Simulation summary

We ran r2SCAN+rVV10 on antipolar orthorhombic (Pbca) ZrO2 with Sr on 3.12% of the cation sites and Mo on 3.12% of the cation sites (stress-free, one quasi-random Zr30SrMoO64 cell) and found that its Sr effective coordination number is 6.8, its mean bond length around Sr is 2.397 angstrom, its Zr effective coordination number is 6.7, its mean bond length around Zr is 2.148 angstrom, its Mo effective coordination number is 6.3 and its mean bond length around Mo is 1.975 angstrom.